DFT results

- SrScRh$_{6}$B$_{4}$ (Pmmm, #47): r²SCAN Sc atomic magnetic moment μ(Sc) 0.21 μB
- Cr$_{5}$Te$_{4}$Se$_{4}$ (C2/m, #12): r²SCAN Te atomic magnetic moment μ(Te) -0.22 μB
- Zr$_{6}$VRh$_{5}$ (Immm, #71): r²SCAN V atomic magnetic moment μ(V) 2.09 μB
- Rb$_{2}$U$_{3}$PuO$_{12}$ (R$\bar{3}$m, #166): r2SCAN+U Pu atomic magnetic moment μ(Pu) 3.54 μB